Task: estimate the r2SCAN+rVV10 result for a surface Al atom (bonded to 2 F and 2 O, and to N of the adsorbate; 0.8 Å below the adsorbate-free surface's top heavy atom) beside intact adsorbed SiMe2(NMe2)2 on amorphous Al2O3 with 7.2 F atoms/nm² (surface coverage 0.90 nm⁻²) (remark: one small patch, and a learned potential made the glass; the surface is metastable, as it has a lower form).
Answer: minimum bond distance r_min(Al–F) 1.69 Å, length of the longest aluminum–fluorine bond 1.77 Å, minimum bond distance r_min(Al–O) 1.80 Å, length of the longest aluminum–oxygen bond 1.92 Å and Al–N bond length to the adsorbate 2.22 Å

Q: What does hybrid DFT (HSE06) give for Sn_{Ga}–V_{As} in gallium arsenide (charge +1, spin 1/2, about Cs symmetry, nucleus: As with 4 Ga at 2.44 to 2.50 Å, 2.5 Å from the atom with the most spin) (remark: this charge is never the stable one; the isotropic part lacks core polarization; in a test radical the isotropic part was over 25% off the all-electron value)?
A: The isotropic hyperfine coupling to arsenic-75 is 122 MHz and the ⁷⁵As anisotropic hyperfine constant b (A∥ = a + 2b) is 14.0 MHz.

Q: What does r2SCAN with half a core hole give for an O atom (neighbours Ga at 1.87 Å (which has 4 O), Ga at 1.92 Å (4 O), In at 2.33 Å (6 O), In at 2.34 Å (5 O); 2.58 Å from the defect) at an O vacancy (charge +2; the missing O was bonded to 2 In and 2 Ga; nearest metals Ga at 2.2 Å, Ga at 2.3 Å, In at 2.3 Å, In at 2.4 Å and Ga at 3.6 Å) in amorphous In-Ga oxide (In:Ga = 3:1) (1 eV broadening, energy scale calibrated to ZnO's measured peak) (remark: such values missed their lab check; a learned potential made the glass)?
A: The oxygen K-edge XAS onset (0.25 Mb cross-section threshold) is 532.36 eV, the O K-edge absorption centroid position in the 528–548 eV window is 538.98 eV, the O K-edge XAS peak position (1st of 3 peaks) is 534.4 eV, the energy of the 2nd of 3 peaks in the O K-edge XANES is 540.9 eV and the photon energy at the 3rd of 3 O K-edge absorption maxima is 546.8 eV.

Q: What does hybrid DFT (HSE06) give for free-standing 2H-WSe2 monolayer with Zn at the Se site (remark: such sites, shapes and spins missed their lab check)?
A: The net magnetic moment from spin at q = -1 is 1 Bohr magnetons, the nearest-neighbor distance of the Zn atom (to W) in the -1 charge state is 2.56 Å, the Bader charge on Zn (q = -1) is 0.24 e, the net magnetic moment from spin at q = -2 is 0.0 Bohr magnetons, the nearest-neighbor distance of the Zn atom (to W) in the -2 charge state is 2.55 Å and the Bader charge on Zn (q = -2) is 0.19 e.

Task: estimate the DFT (r2SCAN) result for a Ga atom (with a share of the trapped electrons; neighbours O at 1.85, 1.85 and 1.89 Å; nearest metal Ga at 2.38 Å; 4.75 Å from the defect) at interstitial H (charge -1; as a hydroxyl; nearest metals Ga at 2.4 Å, Zn at 2.5 Å, Ga at 2.7 Å, Zn at 2.8 Å and Ga at 2.9 Å) in a-GaZnO (Ga:Zn = 2:1) (remark: not checked against measurements; a learned potential made the glass; metals trap two of the electrons; includes a lasting rearrangement of the glass; without the cell's charged background, about 0.2 eV higher per unit of positive charge; with the core hole its sign may differ).
Answer: initial-state Ga 1s binding energy relative to the average for gallium in the defect-free film -0.09 eV and Ga 1s BE shift (initial state only, same atom, defective minus pristine) -0.24 eV

Q: What does RPBE//rev-vdW-DF2 give for the reaction Ru(Me-amd)2(CO)2* + O* → Ru(Me-amd)(CO)2* + CH3NC(CH3)(O)NCH3* on Ru(10-15) precovered with 5.9 O per nm² (1.69 nm² cell, Me-amd: N,N'-dimethylacetamidinate) (remark: the layer rearranges into a higher form than its reference, and a lower one may exist; the search may have missed a lower arrangement of the layer; the path's real top is probably higher; only an estimate, as no saddle converged; it binds differently on the clean surface; the clean surface's cell may differ in width; the clean surface's value is doubtful)?
A: The change in transition-state energy from the clean surface, with both energies relative to the gas is 1.88 eV.

Q: What does LDA on r2SCAN+rVV10 geometries give for a short-circuited capacitor of tetragonal P4mm PbZr0.5Ti0.5O3(001) with Co-terminated CoAl(001) electrodes (17 cation planes thick, ending in PbO, ordered alloy, CsCl-type CoAl strained to fit the film, abrupt single-domain model) (remark: the same calculation in r2SCAN+rVV10 missed its lab check; sensitive to spin; a band edge may be pinned at the Fermi level; includes any change in the interface's bonding)?
A: The ΔΦB for electrons (P away from electrode − P toward electrode) is 0.77 eV.

Q: What does DFT (r2SCAN) give for an In atom (bonded to 5 O at 2.08 to 2.20 Å) in a-InZnO (In:Zn = 1:1) (quenched, defect-free, sample ID 7) (remark: such values missed their lab check, which had only other elements; a learned potential made the glass)?
A: The ¹¹⁵In quadrupolar coupling constant C_Q is 289 MHz and the asymmetry parameter η of the electric field gradient tensor is 0.81.

Q: What does r2SCAN+rVV10 give for O3 on the fully Ge–H terminated Ge(111) surface (molecularly adsorbed at 0.80 per nm²) (remark: at best metastable, as a reacted form is lower in r2SCAN+rVV10)?
A: The E_def,surf is 0.86 eV, the adsorbate deformation energy is 0.93 eV, the interaction energy (E_int) of the distorted fragments, adsorbate and surface is -2.59 eV, the change in nonlocal dispersion energy on adsorption is -0.17 eV, the ΔZPE of adsorption is 0.01 eV and the highest adsorbate harmonic frequency is 1264 1/cm.

Q: What does hybrid DFT (HSE06) give for Ti_{Si}–V_{N} in beta-silicon nitride (P63/m) (3-fold Si-coordinated N site, mean distance 1.73 Å, total magnetic moment 0 μB for q = +3 and 1 μB for q = +2, metastable configuration for q = +3) (remark: one charge is never the lowest (negative U))?
A: The triple donor level (3+/2+) above Ev is 0.36 eV and the triple donor level (3+/2+) below Ec is 5.41 eV.

Task: estimate the hybrid DFT (HSE06) result for Si_{C}–F_{i} in 4H-silicon carbide (hexagonal C site, spin moment 1 μB in charge state 0 and 0 μB in charge state -1) (remark: one charge is never the lowest (negative U)).
Answer: configuration-coordinate difference ΔQ between the q = 0 and q = -1 equilibrium geometries 1.50 amu^½ Å and peak atomic displacement for the 0/-1 charge-state pair 0.22 Å

Task: estimate the DFT (r2SCAN) result for a Hg_{Mg} center in magnesium oxide (total magnetic moment 1 μB for q = -1 and 0 μB for q = -2) (remark: this method missed its lab check).
Answer: double acceptor level (-/2-) above Ev 5.06 eV and double acceptor level (-/2-) below Ec 0.63 eV